Computed values

Within DD-PBE0 on HSE06 geometries, interstitial vanadium in diamond cubic Si (Fd-3m, No. 227) (charge +1, spin 2, about D2d symmetry, nucleus: Si with 4 Si at 2.35 to 2.41 Å and 1 V at 2.74 Å, 2.74 Å from the atom with the most spin, mean of 4 alike) (remark: the ground state is unsure; the isotropic part lacks core polarization) is found to have a ²⁹Si isotropic hyperfine coupling constant of 4.21 MHz and a ²⁹Si anisotropic hyperfine parameter b (with A∥ = a + 2b) of -2.29 MHz.